Calculated properties

| Crystal | Symmetry | Case | Theory | Remark | Result |
|---|---|---|---|---|---|
| MgO | Fm-3m | Pd on Mg's site, neutral, 2 unpaired electrons, 1e20 defects/cm³ | PBEsol (partly with r²SCAN force constants) + T-matrix and Boltzmann transport | the same calculation in r2SCAN missed its lab check; leaves out scattering by the defect's spin or reorientation | lattice thermal conductivity at 300 K (free paths limited by boundaries to 20 nm) 17.3 W/(m K); lattice thermal conductivity at 300 K (free paths limited by boundaries to 100 nm) 26.3 W/(m K); lattice thermal conductivity at 300 K (free paths limited by boundaries to 1000 nm) 33.8 W/(m K) |
| amorphous SiO2 with a surface OH density of 4.1 nm⁻² | - | reaction O-H* + O-In(OH)2* → (O)2In(OH)* + H2O (condensation; following O-H* + InMe3 → O-InMe2* + CH4 and then O-InMe2* + H2O → O-InMe(OH)* + CH4 and then O-InMe(OH)* + H2O → O-In(OH)2* + CH4; the grafted In is bonded to one O and one OH of the surface), cell area 1.45 nm² | r²SCAN+rVV10 | one patch of a glass that a learned potential made | highest occupied level of the slab (after the step, with any gaseous product gone, relative to vacuum) -7.85 eV; lowest unoccupied level of the slab (after the step, with any gaseous product gone, relative to vacuum) -3.33 eV; change in the cell's outward dipole (after the step, with any gaseous product gone, from the surface before the step) 0.04 e Å |
| HfO2 | Pca21 | C on O's site next to Ta on Hf's site, charge 0, spin 1/2, on the O site with 3 Hf at a mean 2.10 Å, about C1 symmetry, nucleus: O with 2 Hf at 2.05 to 2.16 Å and 1 Ta at 2.11 Å, 2.69 Å from the atom with the most spin | DD-PBE0 on HSE06 geometries | this charge is never the stable one; the electron may be partly the host's own | isotropic ¹⁷O hyperfine coupling a -9.14 MHz; axial ¹⁷O hyperfine coupling b (A∥ = a + 2b) -6.48 MHz; quadrupole coupling eQVzz/h of ¹⁷O 2.28 MHz; net spin on the atom (in its Voronoi cell) 0.039 electrons |
| CoCp2 → H2O2 thermal ALD of Co on Co(0001) | - | doses: 10 Pa for 2 s then 100 Pa for 10 s, with 5 s purges | a mean-field microkinetic model on rev-vdW-DF2 (worse than guessing on published processes) | this model missed its lab check; may miss an oxide, with no Hubbard U; the model has no sink for the precursor's carbon, so any that stays limits growth; no sign that the precursor is stable; rests on which adsorbates are assumed to crowd each other; the precursor may go on decomposing, so the real window may end far lower; the film may be impure | highest temperature of the ALD window (scanned from 50 to 400 °C) 400 °C |